DFT results

r2SCAN+rVV10 predicts that a boron interstitial defect (B<sub>i</sub>) in tellurobismuthite (Bi<sub>2</sub>Te<sub>3</sub>) has a minimum B–Te interatomic distance in charge state +3 of 2.29 angstrom and a minimum B–Te interatomic distance in charge state +1 of 2.30 angstrom.

r2SCAN+rVV10 predicts that the reaction BuSH → C4H9S* + H* (by C-H scission; BuSH = butanethiol) on clean rhodium (111) surface (lateral cell area: 0.99 nm²) (remark: this method missed its lab check on barriers; a lower path may exist; r2SCAN+rVV10's magnetism here may be an artefact) has an activation barrier relative to the adsorbed state of 0.71 eV and an apparent activation energy relative to the separated reactants of -1.25 eV.

HSE06 ΔSCF on r2SCAN+rVV10 geometries predicts that an F atom (in a molecule with no bond to the surface; bonded to S; F-S 1.57 Å) of intact adsorbed SF4 on OH-terminated amorphous Al<sub>2</sub>O<sub>3</sub> (7.2 OH nm⁻²) (surface coverage 0.90 nm⁻²) (remark: not checked against measurements; one small patch, and a learned potential made the glass; the surface is metastable, as it has a lower form; partly dissociated, with a bond stretched by over 18%; at best metastable, as a reacted form is lower; less sure, as electrons probably drifted into a level that the hole pulls down) has a F 1s core-level shift relative to F bonded to S in gas-phase SF<sub>4</sub> (heavy-atom neighbor at 1.66 Å) of 1.40 eV.

rev-vdW-DF2 gives Pd in place of one Mo atom in the top plane of the Mo(110) surface a height h of Pd above the top atoms of the bare surface of 0.05 angstrom, a Pd displacement from the ideal lattice site of 0.05 angstrom, a nearest-neighbor Pd–Mo distance of 2.73 angstrom, an AIM atomic charge q_Pd of -0.77 e and a largest atomic displacement in the host lattice of 0.10 angstrom.

RPBE-D3//r2SCAN+rVV10 predicts that octafluorocyclobutane adsorbed on Si(100)-(2×1), with one OH and one H on each dimer, and every OH on the same side of the row (molecular adsorbate, areal density 0.85 nm⁻²) (remark: not checked against measurements) has an electronic adsorption energy ΔE<sub>ads</sub>, exothermic negative of -0.18 eV.

B2GP-PLYP-D3(BJ)//ωB97X-D3(BJ) gives the gas-phase dissociative ionization e⁻ + SiH(OEt) → SiH⁺ + OEt + 2 e⁻ (remark: not checked against measurements; a structure keeps a stray imaginary mode) a 0 K thermochemical threshold energy of 12.51 eV.

RPBE//rev-vdW-DF2 gives alpha-Nb<sub>2</sub>C in Pnma, orthorhombic (remark: not checked against measurements) a harmonic formation free energy at 200 °C of -0.502 eV/atom, a harmonic formation free energy at 300 °C of -0.497 eV/atom and a harmonic formation free energy at 400 °C of -0.492 eV/atom.

HSE06 predicts that N-vacancy defect near the interface between Al<sub>2</sub>O<sub>3</sub> and Al<sub>0.25</sub>Ga<sub>0.75</sub>N(0001) (Al<sub>2</sub>O<sub>3</sub> on Ga-face Al<sub>0.25</sub>Ga<sub>0.75</sub>N(0001), interface 1, 4.0 Å deep in the Al<sub>0.25</sub>Ga<sub>0.75</sub>N, 2 Al + 2 Ga neighbours) (remark: one site in one model) has a net spin polarization N↑ − N↓ in charge state +2 of 1 μB, a shortest Al-Ga distance across the vacancy in charge state +2 of 3.51 angstrom and a max. Hirshfeld spin per atom (Ga, q = +2) of 0.18 μB.